yttrium palladium phosphide (Y2Pd4P3) (space group I-4m2) was studied in r2SCAN, where its nearest neighbours (Pd–P) equals 2.27 Å and its nearest neighbours (Y–P) equals 3.05 Å.
Within r2SCAN, stillwellite-type PbBPO5 is found to have a nearest neighbours (B–O) of 1.44 Å, a nearest neighbours (P–O) of 1.51 Å and a nearest neighbours (Pb–O) of 2.53 Å.
CoP2O6 (space group C2/c) was studied in r2SCAN+U, where its nearest neighbours (P–O) equals 1.47 Å and its nearest neighbours (Co–O) equals 2.02 Å.
LiMnBO3 (space group P-6) was studied in r2SCAN+U, where its nearest neighbours (B–O) equals 1.38 Å, its nearest neighbours (Li–O) equals 1.93 Å and its nearest neighbours (Mn–O) equals 2.08 Å.
Within r2SCAN, the Sr-Mg compound Sr2Mg17 (space group P6_3/mmc) is found to have a nearest neighbours (Mg–Mg) of 3.03 Å and a nearest neighbours (Sr–Mg) of 3.63 Å.
Within r2SCAN, calcium gallium nitride (Ca3GaN3) (space group P6_3/m) is found to have a nearest neighbours (Ga–N) of 1.89 Å and a nearest neighbours (Ca–N) of 2.40 Å.
strontium magnesium fluoride (SrMg2F6) (space group P-31m) was studied in r2SCAN, where its nearest neighbours (Mg–F) equals 1.98 Å and its nearest neighbours (Sr–F) equals 2.44 Å.
Within r2SCAN+U, brownmillerite FeMnCa2O5 is found to have a nearest neighbours (Fe–O) of 1.85 Å, a nearest neighbours (Mn–O) of 1.91 Å and a nearest neighbours (Ca–O) of 2.31 Å.
Ba2Ta2O7 (space group Cmcm) was studied in r2SCAN, where its nearest neighbours (Ta–O) equals 1.83 Å and its nearest neighbours (Ba–O) equals 2.58 Å.
barium magnesium sulfide (BaMg2S3) (space group Immm) was studied in r2SCAN, where its nearest neighbours (Mg–S) equals 2.47 Å and its nearest neighbours (Ba–S) equals 3.31 Å.
pyrochlore Sn2Pr2O7 was studied in r2SCAN, where its nearest neighbours (Sn–O) equals 2.08 Å and its nearest neighbours (Pr–O) equals 2.31 Å.
Within r2SCAN, lithium bismuth palladium oxide (Li8Bi2PdO10) (space group C2/m) is found to have a nearest neighbours (Li–O) of 1.98 Å, a nearest neighbours (Pd–O) of 2.00 Å and a nearest neighbours (Bi–O) of 2.03 Å.